r²SCAN+rVV10 predicts that a (100)-oriented zinc-blende ZnTe surface has a surface energy of 0.57 J/m2. Experiment gives ZnTe (F-43m) a surface energy of 0.56 J/m² ((110) face, fracture energy, fracture experiments). r²SCAN+U+rVV10 predicts that a (010)-oriented triclinic Ta2Cu3O8 surface in P-1 has a surface energy of 1.18 J/m2.